We ran ωB97M-V with measured sublimation enthalpies and rev-vdW-DF2's formation energy of the solid on the net deposition reaction CoH(PF$_3$)$_4$ (g) + 1⁄3 Si$_3$H$_8$ (g) -> CoSi (s) + 4 PF$_3$ (g) + 11⁄6 H$_2$ (g) (remark: this method missed its lab check) and found that its enthalpy of reaction at 298 K is -0.67 eV. We ran rev-vdW-DF2 on a stack of α-In2Se3-type In2S3 (fourfold side down), α-In2Se3-type In2S3 (fourfold side up) and α-In2Se3-type In2S3 (fourfold side down) (bottom to top) in AbBcA BcAaB AbBcA stacking (atomic planes listed from the bottom, A/B/C for anions and a/b/c for cations) (remark: not checked against measurements) and found that its out-of-plane distance between the interfacial atomic planes of layers 1 and 2 from the bottom is 2.832 Å and its out-of-plane distance between the interfacial atomic planes of layers 2 and 3 from the bottom is 3.005 Å. When the Ge$_{\mathrm{Mg}}$ defect in MgO [Fm-3m, no. 225] is calculated with r²SCAN with HSE06 band edges, the zero-phonon line (ZPL) for hole capture at q = 0 is 3.69 eV, the E$_{rel}$ (h⁺ capture at q = 0) is 1.36 eV, the mean phonon energy E$_{ph}$ for capture of a hole by the 0 charge state is 70 meV, the Huang–Rhys factor S (lower bound, hole capture, q = 0) is 19.6, the classical NMP hole-capture barrier (initial charge state 0) is 0.99 eV and the PL FWHM (300 K, hole capture, initial charge 0) is 0.78 eV. We ran r²SCAN+rVV10 on the reaction Ru(EtCp)(dmpd) → Ru(EtCp)* + dmpd* (Ru(EtCp)(dmpd) = (2,4-dimethylpentadienyl)(ethylcyclopentadienyl)ruthenium) on pristine TiN(100) (1.16 nm² periodic slab model) (remark: this method missed its lab check on barriers; a higher saddle may lie on the way; crowded by its periodic images) and found that its E$_{TS}$ − E$_{IS}$, with the adsorbed state as initial state (IS) is 1.27 eV and its transition-state energy relative to the separated reactants is 0.08 eV.